DFT results

Crystal; Case; Theory; Remark; Result
a-In–Ga–Zn–O with cation ratio In:Ga:Zn = 2:1:3; "O atom (bonded to 2 In, 1 Ga and 1 Zn; 3.12 Å from the defect) at interstitial H (charge -1; as a hydroxyl; nearest metals Zn at 2.3 Å, Zn at 2.4 Å, Zn at 2.5 Å, Zn at 2.6 Å and In at 2.8 Å)"; LAK on r²SCAN geometries; "such values missed their lab check; a learned potential made the glass; metals trap two of the electrons, and in HSE06 such forms are almost never as stable as charge +1; includes a lasting rearrangement of the glass"; electric quadrupole coupling constant C_Q of the O-17 nucleus 2.45 MHz
amorphous In-Zn-O with In:Zn = 1:3; O atom (bonded to 1 In and 2 Zn at 1.94 to 2.09 Å), quenched sample no. 7, free of defects; r²SCAN with semicore states; "such values missed their lab check; a learned potential made the glass"; electric quadrupole coupling constant C_Q of the O-17 nucleus -4.70 MHz
amorphous In-Zn-O with In:Zn = 5:1; "O atom (bonded to 3 In and 1 Zn; 3.98 Å from the defect) at interstitial H (charge +1; as a hydroxyl; nearest metals Zn at 2.5 Å, In at 2.6 Å, In at 2.6 Å, In at 3.0 Å and Zn at 3.2 Å)"; r2SCAN; "such values missed their lab check; a learned potential made the glass"; "electric quadrupole coupling constant C_Q of the O-17 nucleus -2.06 MHz; quadrupolar asymmetry parameter η_Q 0.43"
amorphous Ga-Zn oxide (Ga:Zn = 2:1); "O atom (bonded to 2 Ga and 1 Zn; to 2 Ga and 2 Zn without the defect; 3.46 Å from the defect) at interstitial H (charge -1; as H on metal; nearest metals Ga at 1.5 Å, Ga at 3.3 Å, Zn at 3.3 Å, Ga at 3.3 Å and Ga at 3.4 Å)"; HSE06 on r²SCAN geometries; "such values missed their lab check; a learned potential made the glass; usually not the lowest form at this charge; includes a lasting rearrangement of the glass"; electric quadrupole coupling constant C_Q of the O-17 nucleus 6.57 MHz
a-In–Ga–Zn–O with cation ratio In:Ga:Zn = 10:1:1; O atom (bonded to 4 In at 2.10 to 2.27 Å), quenched sample no. 6, free of defects; r²SCAN with semicore states; "such values missed their lab check; a learned potential made the glass"; electric quadrupole coupling constant C_Q of the O-17 nucleus 2.17 MHz
amorphous In-Zn-O with In:Zn = 2:1; "O atom (bonded to 3 In and 1 Zn; 3.63 Å from the defect) at an O vacancy (charge +2; the missing O was bonded to 4 In; nearest metals In at 2.4 Å, In at 2.4 Å, In at 2.7 Å, In at 2.9 Å and Zn at 3.6 Å)"; HSE06 on r²SCAN geometries; "such values missed their lab check; a learned potential made the glass"; electric quadrupole coupling constant C_Q of the O-17 nucleus -1.93 MHz
amorphous In-Ga-Zn oxide (In:Ga:Zn = 4:1:1); "O atom (bonded to 2 In and 2 Ga; 3.98 Å from the defect) at two interstitial H from a split H2 (charge 0; as one H on metal and a hydroxyl; the metals nearest to either H are In at 1.8 Å, In at 2.6 Å, In at 2.6 Å, In at 2.6 Å and In at 2.7 Å)"; r2SCAN; "such values missed their lab check; a learned potential made the glass"; "electric quadrupole coupling constant C_Q of the O-17 nucleus 2.90 MHz; quadrupolar asymmetry parameter η_Q 0.61"
amorphous In-Ga-O with In:Ga = 2:1; "O atom (bonded to 3 In and 1 Ga; 2.58 Å from the defect) at an O vacancy holding one H (charge +1; as H on metal; the missing O was bonded to 2 In and 1 Ga; nearest metals Ga at 1.9 Å, In at 2.1 Å, In at 2.4 Å, Ga at 3.0 Å and In at 3.1 Å)"; r2SCAN; "such values missed their lab check; a learned potential made the glass"; "electric quadrupole coupling constant C_Q of the O-17 nucleus 1.74 MHz; quadrupolar asymmetry parameter η_Q 0.77"
amorphous In-Ga-O with In:Ga = 1:5; "O atom (bonded to 3 Ga; 2.95 Å from the defect) at an O vacancy with two H 4.2 and 7.2 Å away (charge +2; as one H on metal and a hydroxyl; the missing O was bonded to 3 Ga; the metals nearest to the vacant site are Ga at 1.9 Å, Ga at 2.2 Å, Ga at 2.3 Å, Ga at 3.0 Å and Ga at 3.0 Å)"; r2SCAN; "such values missed their lab check; a learned potential made the glass"; "electric quadrupole coupling constant C_Q of the O-17 nucleus 7.13 MHz; quadrupolar asymmetry parameter η_Q 0.25"
amorphous Ga2O3; "O atom (bonded to 3 Ga; 3.17 Å from the defect) at an O vacancy (charge 0; the missing O was bonded to 3 Ga; nearest metals Ga at 1.6 Å, Ga at 1.8 Å, Ga at 2.1 Å, Ga at 3.1 Å and Ga at 3.3 Å)"; r2SCAN; "such values missed their lab check; a learned potential made the glass; the sign means little, as η is near 1"; "electric quadrupole coupling constant C_Q of the O-17 nucleus -4.75 MHz; quadrupolar asymmetry parameter η_Q 0.99"
amorphous In2O3; "O atom (bonded to 4 In; 2.88 Å from the defect) at an O vacancy (charge 0; the missing O was bonded to 4 In; nearest metals In at 1.7 Å, In at 2.2 Å, In at 2.3 Å, In at 2.6 Å and In at 3.8 Å)"; r2SCAN; "such values missed their lab check; a learned potential made the glass; it may ionize in a larger cell; includes a lasting rearrangement of the glass"; "electric quadrupole coupling constant C_Q of the O-17 nucleus 2.12 MHz; quadrupolar asymmetry parameter η_Q 0.84"
a-In–Ga–Zn–O with cation ratio In:Ga:Zn = 3:2:1; O atom (bonded to 1 In, 1 Ga and 2 Zn at 1.90 to 2.24 Å), quenched sample no. 4, free of defects; r²SCAN with semicore states; "such values missed their lab check; a learned potential made the glass"; electric quadrupole coupling constant C_Q of the O-17 nucleus 2.48 MHz
amorphous In-Ga-Zn oxide (In:Ga:Zn = 1:4:1); "O atom (bonded to 1 Ga and 2 Zn; 3.57 Å from the defect) at an O vacancy holding one H (charge -1; as H on metal; the missing O was bonded to 1 In, 1 Ga and 1 Zn; nearest metals Zn at 2.2 Å, Ga at 2.2 Å, In at 2.5 Å, Ga at 2.8 Å and Zn at 3.1 Å)"; r2SCAN; "such values missed their lab check; a learned potential made the glass; it may ionize in a larger cell; metals trap two of the electrons, and in HSE06 such forms are almost never as stable as charge +1; the sign means little, as η is near 1"; "electric quadrupole coupling constant C_Q of the O-17 nucleus -3.47 MHz; quadrupolar asymmetry parameter η_Q 0.94"
a-In–Ga–Zn–O with cation ratio In:Ga:Zn = 2:1:1; O atom (bonded to 1 In, 1 Ga and 1 Zn at 1.88 to 2.19 Å), quenched sample no. 8, free of defects; LAK on r²SCAN geometries; "such values missed their lab check; a learned potential made the glass"; electric quadrupole coupling constant C_Q of the O-17 nucleus 3.79 MHz
amorphous In-Ga-Zn oxide (In:Ga:Zn = 5:1:6); "O atom (bonded to 1 In and 2 Zn; 3.81 Å from the defect) at interstitial H (charge +1; as a hydroxyl; nearest metals Ga at 2.4 Å, In at 2.6 Å, Zn at 2.9 Å, In at 3.1 Å and In at 3.2 Å)"; HSE06 on r²SCAN geometries; "such values missed their lab check; a learned potential made the glass; the sign means little, as η is near 1"; electric quadrupole coupling constant C_Q of the O-17 nucleus -3.32 MHz
amorphous In-Zn-O with In:Zn = 1:2; "O atom (bonded to 4 Zn; 3.05 Å from the defect) at an O vacancy (charge +2; the missing O was bonded to 2 In and 2 Zn; nearest metals Zn at 2.2 Å, In at 2.5 Å, Zn at 2.6 Å, In at 2.6 Å and Zn at 3.3 Å)"; r2SCAN; "such values missed their lab check; a learned potential made the glass"; "electric quadrupole coupling constant C_Q of the O-17 nucleus -3.05 MHz; quadrupolar asymmetry parameter η_Q 0.76"